Calculations on La2NiAs (Cmcm) with r²SCAN+rVV10 yield a mean interband ε″ (800–2500 nm) of 20.
With DFT (r2SCAN), we obtain for Ti4CuC3 (P6_3/mmc) a mean interband ε″ (800–2500 nm) of 34.
With DFT (r2SCAN), we obtain for ScMnCoSi2 (I-4m2) a mean interband ε″ (800–2500 nm) of 30.
Calculations on Y2Ga5Al (I4/mmm) with DFT (r2SCAN) yield a mean interband ε″ (800–2500 nm) of 27.
Calculations on Ta2CSb2 (R-3m) with r²SCAN+rVV10 yield a mean interband ε″ (800–2500 nm) of 29.
Calculations on SrPdIn2Si (I4mm) with DFT (r2SCAN) yield a mean interband ε″ (800–2500 nm) of 12.
Calculations on C49 TiGe2 with DFT (r2SCAN) yield a mean interband ε″ (800–2500 nm) of 32.
With DFT (r2SCAN), we obtain for Sc5Pt2 (Ibam) a mean interband ε″ (800–2500 nm) of 26.